Calculated properties

## zinc-blende InP (space group F-43m), N migration by the vacancy mechanism, path: the lowest for long-range travel, on P's site, paired with a vacancy of P, charge -1
r²SCAN results
remark: a rival form or path lies close; this method missed its lab check
migration volume (positive if pressure raises the barrier): 9.1 Å³
slope of the migration barrier with tensile biaxial strain in the (001) plane (minimum over orientations): -164 meV/%
slope of the migration barrier with tensile biaxial strain in the (001) plane (maximum over orientations): 46 meV/%
slope of the migration barrier with tensile strain under uniaxial stress along [110] (minimum over orientations): -108 meV/%
slope of the migration barrier with tensile strain under uniaxial stress along [110] (maximum over orientations): 73 meV/%

## noncentrosymmetric orthorhombic Pca2₁ polymorph of ZrO2, (101) film, biaxial strain ε = +1%, uniform switching, oxygen passing through the cation planes via the Pbcm structure
GGA-PBEsol results
remark: the same calculation in r2SCAN+rVV10 missed its lab check; real films switch at far lower fields
intrinsic coercive field from the path's steepest slope (forward): 15.6 MV/cm
intrinsic coercive field from the path's steepest slope (backward): 15.6 MV/cm

## α-quartz SiO2(10-10) with 7.6 vicinal silanols per nm², after adsorbing 0.8 HF per nm², A = 1.31 nm² per surface cell
r²SCAN+rVV10 results
number of broken back bonds in the cell: 0

## clean (0001) surface of ruthenium, band of the skeletal bend at C bonded to two C and O (mixed with the Cu-O stretch of O bonded to C and Cu; the 4th highest in wavenumber of 4 such; one mode per cell) at the reacting site after the step Cu(acac)2 → Cu(acac)* + acac*, A_cell = 1.0 nm²
r²SCAN+rVV10 results
remark: the product may have lower forms
share of the named motion in the band: 24 %

## amorphous La2Si2O7 network, reaction La-O + HCl → La-Cl + H-O of one molecule with one La-O bond, one 2.64-Å bond chosen as typical, the La under attack bonded to 8 O, the departing O to 1 Si and 3 La at 94°, 98° and 113° to that bond, before the molecule approaches
r²SCAN+rVV10 results
remark: a learned potential made the glass
Bader charge of the attacked La: 2.22 e
Bader charge of the leaving O: -1.56 e

## clean (100) surface of TiN, O atom (in CH3O; bonded to C, and to Ti of the surface) of the adsorbed product of the step MeOH → OMe* + H* (MeOH dissociates at a bond to H), coverage 0.86 × 10¹⁴ cm⁻²
RPBE ΔSCF on r²SCAN+rVV10 geometries results
remark: its lab check passed, but had no case like this; the program warned about the relaxation's electronic state; the product may have lower forms
core-level O 1s binding energy (from the Fermi level, calibrated to one measured line): 531.14 eV

## ordered In0.25Al0.75As (space group #215), gadolinium on the indium site, ordered phase of the alloy
r²SCAN results
Bader charge of the Gd atom (defect charge 0): 1.69 e

## tantalum heminitride (space group #162), migration of the boron interstitial, resting state: B_N + kicked-out N
RPBE on rescaled r²SCAN geometries results
remark: not checked against measurements; the lowest interstitial has a host atom off its site, which may take a high barrier to reach; in the undisturbed crystal it would dissolve less, bind to vacancies more strongly and perhaps move faster; reaching this path from the most stable site may cost more
migration barrier for diffusion within the (001) plane (without zero-point energy): 2.86 eV
migration barrier for diffusion within the (001) plane (with zero-point energy from r2SCAN): 2.81 eV